Calculated properties

compound	symmetry	method	crystal density [g/cm^3]	formation energy ΔEcp relative to the most competing phases [meV atom⁻¹]	cohesion energy [eV/atom]
cubic LiMgP	#215	DFT (r2SCAN)	1.89	20	3.11